Within phonons at Γ and the response to a field (r²SCAN+rVV10), tetraphosphorus triselenide (P4Se3) (space group #160) (temperature: 600, bands: hse06, carriers: holes, doping: 21) is found to have a static dielectric constant ε_s (AMSET input) of 5.7 and an effective polar optical phonon energy of 26 meV.

Within phonons at Γ and the response to a field (r²SCAN), monoclinic copper germanium sulphide is found to have a static dielectric constant ε_s (AMSET input) of 13.9 and an effective polar optical phonon energy of 37 meV.

Pt5SeS4 (space group #84) (temperature: 600, bands: hse06, carriers: holes, doping: 19) was studied in phonons at Γ and the response to a field (r²SCAN), where its static dielectric constant ε_s (AMSET input) equals 14.2 and its effective polar optical phonon energy equals 15 meV.

PbThTe3 (space group Fddd) (temperature: 600, bands: hse06, carriers: holes, doping: 19) was studied in phonons at Γ and the response to a field (r²SCAN), where its static dielectric constant ε_s (AMSET input) equals 23.5 and its effective polar optical phonon energy equals 14 meV.